DFT results

We ran r²SCAN ΔSCF on an O atom (neighbours Ga at 1.86 Å (which has 5 O), Ga at 1.86 Å (3 O), Ga at 2.16 Å (5 O); 3.13 Å from the defect) at an O vacancy (charge 0; the missing O was bonded to 1 In and 2 Ga; nearest metals Ga at 1.4 Å, Ga at 1.5 Å, In at 2.3 Å, In at 3.3 Å and In at 3.7 Å) in InGaZnO4 quenched into the amorphous state at 270 K ps⁻¹ (remark: not checked against measurements; a learned potential made the glass; includes a lasting rearrangement of the glass) and found that its core-level O 1s binding-energy shift (relative to its element's mean in the defect-free film) is 0.17 eV. When an O atom (in O3; bonded to O, and to Si of the surface) of reacted O3 (turned into CH3O3 (with CH3 from the slab, on Si)) on SiO2(101) (α-cristobalite, 4.9 Si–CH3 nm⁻²) (coverage = 0.61/nm2) is calculated with r²SCAN ΔSCF on r²SCAN+rVV10 geometries (remark: not checked against measurements; other products may be lower; less sure, as electrons probably drifted into a level that the hole pulls down), the core-level O 1s binding-energy shift (relative to O bonded to O in gaseous O3) is -3.87 eV and the final-state (screening) part of the O 1s shift (relative to O bonded to O in gaseous O3) is -1.88 eV.